Relaxed structures from a DFT study of F on O's site next to Ti on Hf's site in HfO2 (Pca21); on the O site with 3 Hf at a mean 2.10 Å

They can include metastable forms, forms that only their symmetry keeps from distorting, and reference structures, such as a clean host or a free molecule. Many lattices were held, and may come from another functional. Learned potentials proposed many of the starting structures, and made any amorphous part.

A supercell with the defect (1 F, 47 Hf, 95 O and 1 Ti atoms, net moment 1 μB), relaxed in HSE06:
144
Lattice="-5.2461 -10.0602 5.0588 -5.2461 5.0301 -10.1176 5.2461 -5.0301 -10.1176" pbc="T T T"
Hf -0.141 -1.125 -17.779
O -1.415 -4.862 -16.467
O -1.422 0.092 -16.442
O -3.292 -2.846 -15.892
F -0.686 -2.222 -15.885
Hf -2.42 -6.173 -15.176
Ti 0.292 -3.947 -15.061
Hf -2.531 -1.142 -15.128
O -3.834 -5.215 -13.915
O -1.211 -4.844 -13.902
O -3.848 -0.175 -13.902
O -1.219 0.176 -13.92
O -4.539 -7.892 -13.366
O -1.914 -7.204 -13.362
O 0.709 -2.881 -13.375
O -4.522 -2.845 -13.38
O -1.913 -2.164 -13.382
Hf -2.776 -3.866 -12.655
Hf -2.79 -8.875 -12.637
Hf -5.416 -6.203 -12.644
Hf -0.176 -6.195 -12.647
Hf 2.445 -3.859 -12.639
Hf -0.171 -1.192 -12.641
Hf -2.794 1.187 -12.628
O -4.064 -10.254 -11.388
O -1.424 -9.884 -11.382
O -4.028 -5.221 -11.383
O 1.213 -5.218 -11.363
O -1.405 -4.843 -11.376
O 3.836 -4.841 -11.381
O -4.033 -0.187 -11.379
O -1.409 0.183 -11.387
O -5.964 -7.229 -10.855
O -3.33 -7.897 -10.83
O -0.711 -7.206 -10.831
O -3.324 -2.858 -10.84
O 1.914 -2.855 -10.836
O -5.955 -2.176 -10.842
O -0.706 -2.176 -10.838
O -3.328 2.174 -10.839
Hf -2.461 -11.258 -10.113
Hf -5.075 -8.89 -10.106
Hf 0.169 -8.886 -10.108
Hf -2.446 -6.205 -10.11
Hf 2.792 -6.204 -10.106
Hf 0.175 -3.856 -10.102
Hf -5.061 -3.85 -10.107
Hf -2.453 -1.17 -10.106
Hf -5.075 1.173 -10.113
O -3.844 -10.259 -8.855
O -1.216 -9.871 -8.852
O -3.834 -5.218 -8.852
O -6.454 -4.849 -8.858
O 4.043 -4.824 -8.864
O -6.461 0.194 -8.863
O -1.212 0.183 -8.858
O 1.42 -5.214 -8.834
O -1.21 -4.847 -8.85
O -3.842 -0.177 -8.842
O -1.918 -12.232 -8.305
O -4.541 -7.893 -8.313
O 0.713 -7.885 -8.305
O -7.158 -7.202 -8.308
O -1.919 -7.201 -8.299
O 3.35 -7.189 -8.279
O -4.537 -2.852 -8.302
O 0.712 -2.86 -8.295
O -7.156 -2.17 -8.313
O -1.912 -2.172 -8.307
O -4.545 2.189 -8.319
Hf -0.172 -11.226 -7.588
Hf -2.798 -8.893 -7.586
Hf 2.465 -8.896 -7.585
Hf -5.415 -6.2 -7.583
Hf -0.176 -6.208 -7.579
Hf -2.802 -3.852 -7.578
Hf 2.45 -3.852 -7.566
Hf -8.037 -3.846 -7.581
Hf -0.177 -1.165 -7.586
Hf -5.416 -1.148 -7.557
Hf -2.82 1.185 -7.551
O -4.034 -10.25 -6.325
O 1.211 -10.229 -6.327
O -1.411 -9.869 -6.325
O -9.275 -5.21 -6.323
O -4.034 -5.22 -6.322
O 1.19 -5.208 -6.304
O -6.652 -4.846 -6.327
O -1.417 -4.842 -6.32
O -4.009 -0.199 -6.299
O -1.398 0.196 -6.325
O -0.708 -12.22 -5.78
O -3.329 -7.892 -5.779
O -5.954 -7.205 -5.78
O -0.697 -7.2 -5.773
O -3.322 -2.868 -5.765
O 1.924 -2.874 -5.761
O -8.569 -2.843 -5.782
O -5.947 -2.18 -5.774
O -0.708 -2.161 -5.779
O -3.355 2.186 -5.794
Hf 0.186 -13.891 -5.072
Hf -2.451 -11.231 -5.055
Hf -5.074 -8.891 -5.052
Hf 0.178 -8.886 -5.053
Hf -7.685 -6.206 -5.055
Hf -2.452 -6.205 -5.054
Hf -2.457 -1.164 -5.055
Hf -5.071 -3.856 -5.047
Hf 0.149 -3.837 -5.047
O -3.835 -10.248 -3.795
O -1.207 -9.872 -3.797
O -9.088 -5.216 -3.799
O -3.838 -5.226 -3.792
O -6.464 -4.845 -3.795
O -1.215 -4.848 -3.792
O -3.833 -0.227 -3.756
O -1.217 0.188 -3.795
O -1.919 -12.231 -3.248
O -4.54 -7.893 -3.244
O -7.166 -7.2 -3.247
O -1.914 -7.207 -3.248
O -4.545 -2.871 -3.237
O 0.704 -2.856 -3.238
O -1.912 -2.176 -3.244
Hf -2.796 -8.889 -2.521
Hf -5.425 -6.207 -2.52
Hf -0.183 -6.211 -2.514
Hf -2.803 -3.856 -2.523
Hf -0.178 -1.168 -2.518
O -4.025 -10.255 -1.264
O -1.403 -9.879 -1.266
O -4.039 -5.216 -1.262
O -1.411 -4.844 -1.266
O -3.329 -7.892 -0.718
O -5.953 -7.206 -0.714
O -3.323 -2.862 -0.708
O -0.704 -2.162 -0.704
Hf -2.448 -11.23 0.006
Hf -5.071 -8.89 0.007
Hf -2.45 -6.205 0.009
O -3.834 -10.246 1.266
O -3.838 -5.222 1.265
O -4.541 -7.889 1.814
